Computed values

Crystal, Space group, System, Method, Remark, Result
Hf₂CN₄(112̄0) surface, P3̄m1, film thickness 7.0 Å, r2SCAN, -, theoretical Eg 2.5 eV
Ta₃AlC₂ MAX phase, -, "germanium replacing carbon (GeC), 1 out of 16", r2SCAN, -, lattice parameter a 3.115 Å; c 19.29 Å; mean dopant–neighbour distance over the 6 closest atoms 2.401 Å; relative change in volume per atom 2.319 %
CdHgZn₂Se₄, P1, "neutral mercury-site vacancy (VHg), 32 atoms per supercell, pure elements as reference", r2SCAN, -, E_f 2.2 eV
LaIrSbO, P4/nmm, "(100) surface, 8.4 Å film", HSEsol+SOC, -, workfunction 3.6 eV
Hf₅Rh₄Zn(110) surface, P4/mmm, film thickness 9.3 Å, MACE-MPA-0 (machine-learned potential), -, γ_surf 1.4 J m⁻²
Hf₆NbSn₂, P31m, "neutral antisite niobium on the hafnium sublattice (NbHf) (11-fold site), supercell size: 27 atoms", r2SCAN, -, average outward displacement of the defect's nearest neighbors -0.037 Å; displacement d_max of the most displaced host atom 0.210 Å
InGa₃BP₅, R3m, "tin replacing indium (SnIn), 1 out of 7", PBEsol, doubtful, theoretical largest spacing between adjacent energy levels near the Fermi level 0.443 eV
Ga4SnSb2Te, I-42m, "Cl substituting for Te, 1 in 4", r²SCAN+D3(BJ)-ATM, doubtful, energy of substitution 0.6 eV
FeNi2W, P4/mmm, -, HSE06, -, N(E) within ~0.4 eV of EF 0.491 states/eV per atom
Ba₂Mg₆Ge₃, P6̄2m, -, r2SCAN, -, formation energy per atom -0.4 eV/atom
Si₂Se, -, "neutral antisite selenium on the silicon sublattice (SeSi) (next to 2 Se and 2 Si) in a sheet, 24-atom supercell, Se-rich conditions", PET-OMat-S (machine-learned potential), -, E_f 1.5 eV
CaLa₉Y₂, P4/mmm, "neutral antisite calcium on the lanthanum sublattice (CaLa) (site 1 of 4), supercell size: 24 atoms", PBEsol, -, N(E) within ~0.4 eV of EF 1.438 states/eV per atom
Ru2AlSi, P4/mmm, "(110) surface, 4.1 Å film", rVV10, -, workfunction 4.9 eV
Y₈SiTe₃Se₃, R3̄m, "sulfur replacing selenium (SSe), 1 out of 6", r2SCAN, -, lattice parameter a 8.274 Å; c 20.96 Å; mean dopant–neighbour distance over the 6 closest atoms 2.758 Å; relative change in volume per atom -0.869 %
Ti2TaNbO8, Immm, "(001) surface, 10.1 Å film", r2SCAN, -, theoretical Eg 0.0 eV
Nb₄NiP, P4/mcc, "neutral interstitial oxygen (Oᵢ), supercell size: 24 atoms", HSE06, -, N(E) within ~0.4 eV of EF 0.553 states/eV per atom